Q: What does PBEsol on r2SCAN geometries give for Ca migration by the vacancy mechanism in TiSi2 (Fddd) (on Si's site, paired with a vacancy of Si, axes a < b < c) (remark: the same calculation in r2SCAN missed its lab check)?
A: The extrinsic diffusion activation energy (fixed vacancy concentration) is 0.39 eV.

Q: What does PBEsol on r2SCAN geometries give for zirconium diffusion by exchange with a vacancy in rhodium monosilicide (Pnma, #62) (at a Rh lattice site with a paired Rh vacancy, cell axes ordered b < a < c) (remark: the same calculation in r2SCAN missed its lab check; may not be converged with the cell's size; an upper bound)?
A: The extrinsic diffusion activation energy (fixed vacancy concentration) is 2.28 eV.

Q: What does r2SCAN meta-GGA give for Fe migration by the vacancy mechanism in RuTi (Pm-3m) (on Ru's site, paired with a vacancy of Ru) (remark: this method missed its lab check; an upper bound)?
A: The extrinsic diffusion activation energy (fixed vacancy concentration) is 4.22 eV.

Q: What does optB86b-vdW on r2SCAN geometries give for cadmium diffusion by exchange with a vacancy in zirconium disilicide (Cmcm, #63) (Si-site substitution with a V_Si partner, c < a < b setting) (remark: the same calculation in r2SCAN missed its lab check)?
A: The extrinsic diffusion activation energy (fixed vacancy concentration) is 1.20 eV.

Q: What does PBEsol on r2SCAN geometries give for Al migration by the vacancy mechanism in Ni3Si (Pm-3m) (on Ni's site, paired with a vacancy of Ni) (remark: the same calculation in r2SCAN missed its lab check; an upper bound)?
A: The extrinsic diffusion activation energy (fixed vacancy concentration) is 0.98 eV.

Q: What does RPBE on r2SCAN geometries give for iron diffusion by exchange with a vacancy in molybdenum hemicarbide (Pbcn, #60) (on the Mo site, paired with a V_Mo, axes a < c < b) (remark: the same calculation in r2SCAN missed its lab check)?
A: The extrinsic diffusion activation energy (fixed vacancy concentration) is 2.40 eV.

Q: What does RPBE on r2SCAN geometries give for copper diffusion by exchange with a vacancy in iridium monosilicide (Pnma, #62) (at an Ir lattice site with a paired Ir vacancy, cell axes ordered b < a < c) (remark: the same calculation in r2SCAN missed its lab check; an upper bound)?
A: The extrinsic diffusion activation energy (fixed vacancy concentration) is 2.78 eV.